Computed values

- the gas-phase addition WO2Cl2 + SiH2Cl2 → WO(SiH2ClO)Cl3: CCSD(T)//ωB97X-D3(BJ) (remark: not checked against measurements) reaction enthalpy ΔH_r (298 K) -52.3 kJ/mol
- (NH2 + H)/AlN(10-10) (one Al-NH2 bond per top Al, one N-H bond per top N), adsorbed product of the step N-H* + AlCl3 → N-AlCl2* + HCl, adsorption density 1.08 nm⁻²: r2SCAN on r2SCAN+rVV10 geometries (remark: the product may have lower forms) adsorbate-induced vacuum level shift relative to the adsorbate-free surface 0.77 eV
- gaseous ReBr2⁺, quintet, cation of: rhenium dibromide: ωB97X-D3(BJ) zero-point energy E_ZP 0.044 eV
- an As dangling bond (backed by one As, one Ga and one In) with S in place of the As near the interface of Al2O3 on As-terminated In0.5Ga0.5As(001), 0.9 Å into the In0.5Ga0.5As from interface 1, the upper As-terminated (001) face of In0.5Ga0.5As against Al2O3: TASK (remark: one site in one model; shallow levels aren't counted; includes a wider rearrangement of the stack) stable charge state at the VBM of In0.5Ga0.5As 0.00 e, charge state with the lowest formation energy for E_F at the CBM of In0.5Ga0.5As -2 e
- gaseous GaCl2(OiPr), name: dichloro(isopropoxo)gallium: r2SCAN-D4//ωB97X-D3(BJ) (remark: not checked against measurements) VIE 9.99 eV, vertical electron affinity 0.22 eV, adiabatic electron affinity (EA_a) 1.61 eV, VDE (anion) 3.01 eV
- In-Ga-Zn oxide (amorphous, 2:1:1 metal atomic ratio), Zn atom (bonded to 4 O; 3.34 Å from the defect) at an O vacancy holding two H (charge 0; as two H on metals; the missing O was bonded to 2 In and 2 Zn; nearest metals Zn at 2.0 Å, In at 2.1 Å, In at 2.2 Å, Zn at 2.5 Å and Zn at 3.4 Å): HSE06 on r2SCAN geometries (remark: such values missed their lab check; a learned potential made the glass) ⁶⁷Zn C_Q -21.4 MHz
- Y/P co-substituted rutile TiO2 (1 Y and 1 P per 8 f.u., each replacing one Ti), relaxed to zero stress, lowest-energy configuration sampled, SG P1: PBEsol (remark: not checked against measurements) calculated band gap 2.4 eV
- non-crystalline In-Zn oxide of metal composition In:Zn = 1:1, O atom (bonded to 1 In and 3 Zn; 3.57 Å from the defect) at an O vacancy holding one H (charge +1; as H on metal; the missing O was bonded to 1 In and 3 Zn; nearest metals Zn at 1.9 Å, Zn at 2.0 Å, Zn at 2.2 Å, In at 2.4 Å and Zn at 3.0 Å): r2SCAN (remark: not checked against measurements; a learned potential made the glass; without the cell's charged background, about 0.2 eV higher per unit of positive charge; with the core hole its sign may differ) O 1s BE shift (initial state only) vs. mean O BE of the defect-free film -0.45 eV, initial-state ΔBE(O 1s) vs. the same atom without the defect 0.19 eV